## wurtzite-phase Al0.67Sc0.33N (0001) layer between two grounded Ti-terminated TiN (111) contacts, 8 cation planes thick, ordered alloy with zigzag chains of the rarer cation, rock-salt TiN strained to fit the film, abrupt single-domain model, polarized from bottom to top, with one added H atom in the layer of cation plane 5 from the bottom, one per 55 Å², neutral cell
RPBE on r²SCAN+rVV10 geometries results
remark: not checked against measurements; the electrode is strained by up to 5.6%
uncorrected formation energy of the extra H referenced to H2 at 0 K: 1.41 eV

## PdSi [Pnma], added Cl atom, having taken the site of one Si, which it pushed off
PBEsol + defect scattering theory results
remark: not checked against measurements; less reliable, as a host atom has left its site
average residual resistivity per at.% over crystal directions, dilute limit: 50.6 μΩ cm per at.%